- monoclinic HfO2, F_O–F_O complex, in its lowest form at each charge: DFT-r2SCAN (remark: the pair may not be bound; not checked against measurements) lowest principal value of the force dipole tensor at defect charge q = +2, Fermi level at the top of the valence band (positive when it dilates the crystal) -3.7 eV, middle eigenvalue of the elastic dipole tensor, charge state +2, EF at the valence band maximum (positive for lattice expansion) 3.3 eV, largest eigenvalue of the defect force-dipole tensor at charge +2, with the Fermi level at the valence band edge (positive when the defect expands the lattice) 4.8 eV